Calculated properties

formula & symmetry & system & method & remark & formation energy from the elements [eV/atom] & experimental value \\
\hline
La3MnAlS7 & P63 & spins ferromagnetic & PBEsol & - & -1.76 & - \\
TaCo4Al5 & P4/mmm & - & MACE-MPA-0 (machine-learned potential) & - & -0.54 & - \\
HfZr3Pt4Pd8 & I4/mmm & - & r2SCAN & - & -0.96 & - \\
orthorhombic FeHf3 & Cmcm, #63 & - & LDA & doubtful: it includes the strain energy of another functional's geometry & -0.18 & - \\
tetragonal Hf2Si & I4/mcm, #140 & - & SCAN & doubtful: it includes the strain energy of another functional's geometry & -0.75 & formation enthalpy = -190 kJ/mol (298 K) \\
rhombohedral ZrNa2TeO6 & R-3, #148 & - & LDA & doubtful: it includes the strain energy of another functional's geometry & -2.40 & - \\
tetragonal Cd5Se4Te & I4/mmm, #139 & - & LDA & doubtful: it includes the strain energy of another functional's geometry & -0.40 & - \\
WSb2 & I4/mcm & - & LDA & doubtful: it includes the strain energy of another functional's geometry & 0.29 & - \\
C10H4Sb2S2 & P21/c & - & HSE06+D3(BJ) & doubtful: it includes the strain energy of another functional's geometry & 0.49 & - \\
rhombohedral TlInCl6 & R-3, #148 & - & LDA & doubtful: it includes the strain energy of another functional's geometry & -1.05 & - \\
trigonal Al8P4As3Sb & P3m1, #156 & - & MACE-MPA-0 (machine-learned potential) & - & -0.49 & - \\
NbNi6Si & P4/mmm & - & PBEsol & - & -0.39 & - \\
cubic CuRu & Pm-3m, #221 & - & PBEsol & - & 0.45 & - \\
Pb4Zr3O10 & I4/mmm & - & SCAN+rVV10 & doubtful: it includes the strain energy of another functional's geometry & -2.52 & - \\
monoclinic Al4InYSc6N12 & Cm, #8 & - & PET-OMAD-S+D3(BJ) (machine-learned potential) & - & -1.50 & - \\
tetragonal CoIrSc2 & P4/mmm, #123 & - & LDA & - & -0.73 & - \\
orthorhombic Ag2PdO & Cmcm, #63 & - & r2SCAN & - & -0.18 & - \\
monoclinic Dy2Si2O7 & C2/m, #12 & - & PBEsol & - & -3.22 & - \\
tetragonal Ag4Cu4Ir & I4/mmm, #139 & - & r2SCAN & - & 0.23 & - \\
Hf4ZrN4 & I4/m & - & optB88-vdW & - & -1.89 & - \\
HfV5Cr2 & I4/mmm & - & LDA & - & 0.14 & - \\
tetragonal InAuPd2 & P4/mmm, #123 & - & PBEsol & - & -0.46 & - \\
tetragonal Al2Pd5Yb & I4/mmm, #139 & - & SevenNet-0 (machine-learned potential) & - & -0.91 & - \\
tetragonal Pt9FeTi2 & P4/mmm, #123 & - & PBEsol & not the ground state & -0.66 & - \\